| compound | space group | case | theory | remark | result |
|---|---|---|---|---|---|
| Sb atom dissolved interstitially in amorphous Si₂N₂O | - | ensemble mean over amorphous models, lowest-energy site in each | PBEsol on r2SCAN geometries | not checked against measurements; a learned potential made the glass; the guest binds to a flaw of the glass in some cells; this method may prefer other sites | transition level above valence band (+2/+1) 0.31 eV; transition level above valence band (+1/-1) 1.77 eV |
| Sc-doped layered hexagonal AlN (50% of cation sites, layers held flat) | - | lattice-matched in plane to wurtzite (0001), biaxially strained by +2%, one SQS supercell (Al₂₄Sc₂₄N₄₈) | r2SCAN+rVV10 | not checked against measurements | lattice constant a 3.452 Å; lattice constant c 4.387 Å |
| β-Ga₂O₃ | - | oxygen-site vacancy complexed with an oxygen-site vacancy, at O sites with 3 Ga neighbors (average 1.91 Å) and 3 Ga neighbors (average 1.87 Å), spin moment 1 μB in the +3 charge state and 0 μB in the +2 charge state, with the +3 charge state in a metastable structure | DD-r2SCAN | one charge is never the lowest (negative U); the pair isn't bound at some charges; the host also self-traps holes; such values missed their lab check | vertical emission energy if radiative (hole capture at charge +2) 0.21 eV; vertical photoionization energy (hole release from charge +3) 3.27 eV |
| hexagonal NbSi₂ | - | - | rev-vdW-DF2 | - | harmonic enthalpy of formation at 298 K -0.521 eV/atom |
| a-InGaZnO (In:Ga:Zn = 10:1:1) | - | O atom (bonded to 2 In and 1 Ga; 3.75 Å from the defect) at interstitial H (charge -1; as a hydroxyl; nearest metals In at 2.4 Å, In at 2.5 Å, In at 2.5 Å, In at 2.6 Å and In at 3.1 Å) | r2SCAN | such values missed their lab check; a learned potential made the glass; it may ionize in a larger cell; metals trap two of the electrons, and in HSE06 such forms are almost never as stable as charge +1; includes a lasting rearrangement of the glass | quadrupole coupling C_Q of ¹⁷O 5.12 MHz; field-gradient asymmetry η 0.41 |
| CaSn | Cmcm | r2SCAN structure, axes c < a < b | HSE06 | - | mean Fermi velocity 6.32 ×10⁵ m/s |
| Cr on W's site beside O on Se's site in free-standing monolayer 2H-WSe2 | - | - | r2SCAN+rVV10+SOC | such values missed their lab check | transition level above valence band (0/-1) 0.97 eV; transition level below conduction band (0/-1) 0.44 eV; transition level relative to the vacuum level (0/-1) -4.12 eV; transition level above valence band (-1/-2) 2.11 eV; transition level below conduction band (-1/-2) -0.70 eV; transition level relative to the vacuum level (-1/-2) -2.98 eV |
| reaction CpH* → (Cp)* + H* on Mo/N-terminated β-Mo2N(001) | - | - | r2SCAN+rVV10//rev-vdW-DF2 | the same calculation in rev-vdW-DF2 missed its lab check | activation barrier from the adsorbed reactant 1.24 eV; energy of the transition state relative to the gas-phase reactant -1.76 eV |
| a-In-Ga-O (cation ratio In:Ga = 3:1) | - | Ga atom (neighbours O at 1.79, 1.82 and 1.83 Å; H at 1.67 Å; nearest metal Ga at 3.06 Å; 1.67 Å from the defect) at an O vacancy holding one H (charge -1; as H on metal; the missing O was bonded to 2 In and 2 Ga; nearest metals Ga at 2.0 Å, In at 2.2 Å, In at 2.4 Å, Ga at 2.5 Å and Ga at 3.3 Å) | r2SCAN | not checked against measurements; a learned potential made the glass; it may ionize in a larger cell; metals trap two of the electrons, and in HSE06 such forms are almost never as stable as charge +1; includes a lasting rearrangement of the glass; without the cell's charged background, about 0.2 eV higher per unit of positive charge; with the core hole its sign may differ | initial-state Ga 1s binding-energy shift (relative to its element's mean in the defect-free film) 0.03 eV; initial-state Ga 1s binding-energy shift (relative to the same atom without the defect) 0.30 eV |
| O-site N dopant in a-InGaZnO₄ | - | fourfold oxygen site, bonds of 1.92, 1.95 and 2.22 Å to Zn and 2.09 Å to In before defect formation | HSE06 (relaxed in HSE06) | a learned potential made the glass; not checked against measurements, and a related check on crystals missed; one site in one model | transition level below conduction band (+1/0) 0.99 eV; transition level below conduction band (0/-1) 0.59 eV; transition level above valence band (+1/-1) 1.84 eV; transition level above valence band (+1/0) 1.64 eV; transition level above valence band (0/-1) 2.04 eV |
| gas-phase reaction Cr(C6H6)(CO)3 → Cr(CO)3 + C6H6 | - | - | PBE0-D3(BJ) | - | Cr-C distance to the leaving ligand in the reactant 2.188 Å; total Wiberg-Mayer bond order to the leaving ligand 1.48; Bader charge on the leaving ligand in the reactant -0.16 e; electronic dissociation energy to unrelaxed fragments 415 kJ/mol |
| Ta₂AlC (tantalum aluminum carbide) | P6₃/mmc | vacancy-mediated migration of ruthenium, occupying the Al lattice site, associated with a missing Al atom | optB86b-vdW on r2SCAN geometries | not checked against measurements; the host rearranges differently round the pair and the lone vacancy | solute-vacancy binding energy (positive if they attract) -0.01 eV |